First-principles data

tetragonal WSi<sub>2</sub>, (110) surface plane, t<sub>film</sub> = 13.6 Å | DFT-r2SCAN | DOS within ~0.2 eV of E<sub>F</sub>: 0.386 states/eV per atom
ordered Ta<sub>0.5</sub>Nb<sub>0.5</sub>P [P-6m2, No. 187], Ta-site vanadium, 1 out of 9 | DFT-PBE | a: 3.313 Å | c-axis length: 6.665 Å | average bond length at the dopant site (6 nearest neighbors): 2.487 Å | relative change in volume per atom: -0.746 %
AlGa<sub>5</sub>N<sub>6</sub> [Cm, No. 8], neutral Cu interstitial (Cu<sub>i</sub>), supercell size: 36 atoms, reference: pure elements | PET-OMat-S (machine-learned potential) | E<sub>f</sub>: 4.64 eV
NbSeTe [P3m1, No. 156], Se-site Sb (SbSe) (site 2 of 4), x_Sb = 8.33% | PBE+D3(BJ) | DOS within ~0.4 eV of E<sub>F</sub>: 0.766 states/eV per atom